Computed values

According to HISS, a normal Si-Si bond close to the Si(001)/SiO₂ interface in model 3 (1.6 Å on the Si side of interface 1, site with 1 O and 3 Si bonded neighbours) (remark: one site in one model; a metastable level in HSE06; the same calculation in HSE06 missed its lab check) has a Fermi energy relative to the Si VBM at which charge states +2 and +1 are equally stable of 0.01 eV. At the TASK level, an O vacancy near the interface of HfO₂/SiO₂ on Si(110) (2.2 Å into the amorphous SiO2 from interface 2, the first interface of SiO2 with HfO2, at a site bonded to 1 Hf + 1 Si) (remark: one site in one model; one charge is only metastable; the same calculation in HSE06 missed its lab check) shows a Fermi energy relative to the Si VBM at which charge states +2 and +1 are equally stable of -1.27 eV and a Fermi energy relative to the Si VBM at which charge states +1 and 0 are equally stable of -0.76 eV. At the HSE level, an N DB with two Si back bonds near the Si₄O₅N₂/(001) Si interface (a-Si₄O₅N₂ side of interface 2, d = 4.5 Å) (remark: one site in one model; one charge is only metastable; this method missed its lab check) shows a Fermi energy relative to the Si VBM at which charge states 0 and -1 are equally stable of -0.35 eV. According to HISS, interstitial H near the interface of ZrO₂/SiO₂ on Si(001) (6.5 Å on the Si side of interface 1, the top Si(001) face under SiO₂, coordinated by 2 Si at charge +1 and by 1 Si at charge -1) (remark: one site in one model; a metastable level in HSE06; the same calculation in HSE06 missed its lab check) has a Fermi energy relative to the Si VBM at which charge states 0 and -1 are equally stable of 0.97 eV. At the HSE level, interstitial H near the Si(001)/HfO₂ interface (2.2 Å into the amorphous HfO2 from interface 1, the upper (001) face of Si against HfO2, bonded to 1 O at charge +1, bonded to 1 Hf + 1 Si at charge -1) (remark: one site in one model; one charge is only metastable; its depth differs with its charge; this method missed its lab check) shows a Fermi energy relative to the Si VBM at which charge states +1 and -1 are equally stable of 1.35 eV, an E_C − E_t (+1/-1, Si) of -0.22 eV, an E(+1/-1) − E_V, with E_V of amorphous HfO₂ of 3.60 eV and a trap level (+1/-1) below E_C of a-HfO₂ of 1.96 eV. According to HISS, an N DB with two Si back bonds near the Si₃N₄/(001) Si interface (0.7 Å from interface 1 on the Si side) (remark: one site in one model; the same calculation in HSE06 failed its lab check) has a Fermi energy relative to the Si VBM at which charge states +1 and -1 are equally stable of 0.16 eV. At the TASK level, an N DB with two Si back bonds near the Si₂N₂O/(001) Si interface (a-Si₂N₂O side of interface 1, d = 0.4 Å) (remark: one site in one model; one charge is only metastable; the defect moves or rebonds away from this site; a nearby site is lower; a lower state of another sort isn't counted; the same calculation in HSE06 missed its lab check) shows a Fermi energy relative to the Si VBM at which charge states 0 and -1 are equally stable of 1.31 eV. At the r²SCAN level, an O vacancy near the interface of Hf0.5Zr0.5O2/SiO2 on Si(001) (3.7 Å into the amorphous Hf0.5Zr0.5O2 from interface 3, the second interface of SiO2 with Hf0.5Zr0.5O2, at a site bonded to 2 Hf + 1 Zr) (remark: one site in one model; a lower structure may be missing; the same calculation in HSE06 missed its lab check) shows a Fermi energy relative to the Si VBM at which charge states +2 and 0 are equally stable of 0.35 eV.